The neutral sodium vacancy (V$_{\mathrm{Na}}$) (site 3 of 3) in Na$_{3}$LuCl$_{6}$ in R3 (relative to the pure elements, supercell of 30 atoms) was studied in r2SCAN, where its defect formation energy equals 5.57 eV.

Within r2SCAN+SOC, neutral antisite platinum on the hafnium sublattice (Pt$_{\mathrm{Hf}}$) in HfPtNiZn in F$\bar{4}$3m (relative to the pure elements, supercell of 32 atoms) is found to have a defect formation energy of 1.77 eV.

Within r2SCAN, a neutral Pt-on-Si antisite in CaPt4Si2 in P42/mnm (28-atom cell, from the pure elements) is found to have a defect formation energy of 1.80 eV.

A neutral As vacancy in RaAs2O6 in P-31m (27-atom cell, from the pure elements) was studied in optB88-vdW (remark: doubtful: it includes the strain energy of another functional's geometry), where its defect formation energy equals 11.21 eV.

Within PET-MAD-S 1.6 (machine-learned potential), the neutral indium vacancy (V$_{\mathrm{In}}$) (5-fold site) in RbIn$_{4}$ in I4/mmm (supercell size: 25 atoms, chemical potential limit: In-rich) is found to have a defect formation energy of 1.11 eV.

A neutral Ru interstitial in SrCaRu2Ge2 in P4mm (24-atom cell, from the pure elements) was studied in PET-MAD-S 1.6 (machine-learned potential), where its defect formation energy equals 2.87 eV.

Neutral antisite gallium on the boron sublattice (Ga$_{\mathrm{B}}$) in InGaB$_{2}$N$_{4}$ in I$\bar{4}$2m (relative to the pure elements, supercell of 72 atoms) was studied in vdW-DF2 (remark: doubtful: it includes the strain energy of another functional's geometry), where its defect formation energy equals 1.52 eV.

Neutral antisite zirconium on the magnesium sublattice (Zr$_{\mathrm{Mg}}$) (next to 5 Au, 4 Mg and 4 Zr) in Mg$_{3}$ZrAu$_{2}$ in Pmc2$_{1}$ (relative to the pure elements, supercell of 24 atoms) was studied in r2SCAN (remark: doubtful: it includes the strain energy of another functional's geometry), where its defect formation energy equals 0.48 eV.

The neutral antimony vacancy (V$_{\mathrm{Sb}}$) (next to 2 Au and 8 Ti) in Ti$_{10}$AuSb$_{5}$ in C2 (relative to the pure elements, supercell of 32 atoms) was studied in HSE06 (remark: doubtful: it includes the strain energy of another functional's geometry), where its defect formation energy equals 3.51 eV.

A neutral native nickel interstitial (Ni$_{\mathrm{i}}$) in MgNi$_{6}$Ga$_{8}$ in R$\bar{3}$ (relative to the pure elements, supercell of 30 atoms) was studied in HSE06 (remark: doubtful: it includes the strain energy of another functional's geometry), where its defect formation energy equals -0.34 eV.

Within vdW-DF3-opt2, a neutral interstitial hydrogen atom (H$_{\mathrm{i}}$) in MgZnGa$_{6}$ in P4/mmm (relative to the pure elements, supercell of 32 atoms) (remark: doubtful: it includes the strain energy of another functional's geometry) is found to have a defect formation energy of 0.68 eV.

Within r2SCAN+D3(BJ)-ATM+SOC, a neutral N interstitial in TaP in I41md (36-atom cell, P-rich) (remark: doubtful: it includes the strain energy of another functional's geometry) is found to have a defect formation energy of 1.49 eV.

A neutral interstitial fluorine atom (F$_{\mathrm{i}}$) in wurtzite-stannite Cu$_{2}$MnGeSe$_{4}$ (relative to the pure elements, supercell of 32 atoms) was studied in HSE06 (remark: doubtful: it includes the strain energy of another functional's geometry), where its defect formation energy equals -1.46 eV.

The neutral niobium vacancy (V$_{\mathrm{Nb}}$) (site 2 of 5) in Nb$_{14}$MoRh in P4/mmm (relative to the pure elements, supercell of 32 atoms) was studied in HSE06 (remark: doubtful: it includes the strain energy of another functional's geometry), where its defect formation energy equals 2.52 eV.

Within HSE06, the neutral fluorine vacancy (V$_{\mathrm{F}}$) (site 1 of 2) in CsH$_{4}$AlO$_{2}$F$_{4}$ in C2/c (relative to the pure elements, supercell of 24 atoms) (remark: doubtful: a label or description may not fit the structure that was computed) is found to have a defect formation energy of 6.72 eV.

Within HSE06, the neutral calcium vacancy (V$_{\mathrm{Ca}}$) in CaRuO$_{4}$ in I4$_{1}$ (relative to the pure elements, supercell of 24 atoms) (remark: doubtful: it includes the strain energy of another functional's geometry) is found to have a defect formation energy of 8.66 eV.

The neutral oxygen vacancy (V$_{\mathrm{O}}$) (site 1 of 6) in CdZn$_{2}$O$_{3}$ in Pm (relative to the pure elements, supercell of 24 atoms) was studied in LDA (remark: doubtful: it includes the strain energy of another functional's geometry), where its defect formation energy equals 3.28 eV.

Within PBEsol, neutral antisite rhodium on the bismuth sublattice (Rh$_{\mathrm{Bi}}$) (5-fold site) in RhPt$_{2}$Bi$_{4}$ in C2/m (relative to the pure elements, supercell of 28 atoms) is found to have a defect formation energy of 2.33 eV.

Within LDA, the neutral selenium vacancy (V$_{\mathrm{Se}}$) (site 1 of 2) in Hg$_{3}$Zn$_{3}$Se$_{2}$Te$_{4}$ in Cm (relative to the pure elements, supercell of 36 atoms) (remark: doubtful: it includes the strain energy of another functional's geometry) is found to have a defect formation energy of 2.08 eV.

A neutral Pd-on-Te antisite (site 3 of 3) in PdTa2Te6 in C2/m (27-atom cell, from the pure elements) was studied in HSE06 (remark: doubtful: it includes the strain energy of another functional's geometry), where its defect formation energy equals 0.94 eV.

The neutral germanium vacancy (V$_{\mathrm{Ge}}$) in Sr$_{4}$Zn$_{3}$Ge in Pmm2 (relative to the pure elements, supercell of 32 atoms) was studied in HSE06 (remark: doubtful: it includes the strain energy of another functional's geometry), where its defect formation energy equals 1.60 eV.

Neutral antisite gold on the zinc sublattice (Au$_{\mathrm{Zn}}$) (site 2 of 3) in Ni$_{4}$AuZn$_{3}$ in Pmma (relative to the pure elements, supercell of 32 atoms) was studied in PET-OMat-S (machine-learned potential), where its defect formation energy equals 0.62 eV.

The neutral hafnium vacancy (V$_{\mathrm{Hf}}$) in HfGaS in P4/nmm (relative to the pure elements, supercell of 24 atoms) was studied in LDA+SOC (remark: doubtful: it includes the strain energy of another functional's geometry), where its defect formation energy equals 3.93 eV.

Within PBEsol, the neutral thallium vacancy (V$_{\mathrm{Tl}}$) in Rb$_{4}$TlF$_{5}$ in I4 (relative to the pure elements, supercell of 40 atoms) is found to have a defect formation energy of 1.78 eV.